Computed values

Q: What does r2SCAN + T-matrix and Boltzmann transport give for K on Si's site in 4H-SiC [P63mc] (4H polytype, quasi-cubic (k) Si site, charge +1, 2 unpaired electrons, no free-carrier scattering, averaged over directions) (remark: this method missed its lab check on dopants that give free carriers; the defect's scattering is probably a little low; leaves out scattering by the defect's spin or reorientation)?
A: The lattice thermal conductivity at 300 K (1e17 defects/cm³) is 425 W/(m K), the lattice thermal conductivity at 300 K (1e18 defects/cm³) is 399 W/(m K), the lattice thermal conductivity at 300 K (1e19 defects/cm³) is 311 W/(m K) and the lattice thermal conductivity at 300 K (1e20 defects/cm³) is 162 W/(m K).